crystal & space group & system & theory & calculated bandgap energy [eV] \\
\hline
Al$_5$P$_2$As$_2$Sb & R3m & - & PBE0 & 1.6 \\
HgCd3SeTe3 & R3m & - & r²SCAN+SOC & 0.0 \\
K$_2$CdSnBr$_6$ & R3 & - & AM05 & 1.7 \\
Mg$_2$SnGeP$_4$ & I$\bar{4}$ & - & SOGGA11 & 1.0 \\
Cs$_3$PS$_3$ & R3m & -0.75% uniaxial deformation along [1$\bar{1}$00] & DFT-PBEsol & 2.3 \\
TlCu$_2$InCl$_6$ & R$\bar{3}$ & under 2 GPa & GW (G₀W₀@HSE06) & 3.8 \\
Cu$_2$Al$_7$ & P$\bar{3}$1m & - & DFT-HSE06 & 0.0 \\
Sc$_2$InAlN$_4$ & Pm & biaxially strained by +1.5% in the (010) plane & MN15 & 4.4 \\